Task: estimate the r2SCAN result for an O atom (bonded to 2 In and 1 Zn; to 2 In and 2 Zn without the defect; 3.76 Å from the defect) at interstitial H (charge +1; as a hydroxyl; nearest metals Zn at 2.3 Å, Zn at 2.4 Å, Ga at 2.8 Å, Zn at 3.1 Å and Ga at 3.2 Å) in amorphous multicomponent oxide with In, Ga and Zn cations in a mole ratio of 1:1:2 (remark: not checked against measurements; a learned potential made the glass; without the cell's charged background, about 0.2 eV higher per unit of positive charge; with the core hole its sign may differ).
Answer: initial-state O 1s binding-energy shift (relative to its element's mean in the defect-free film) -0.16 eV and initial-state O 1s binding-energy shift (relative to the same atom without the defect) 0.01 eV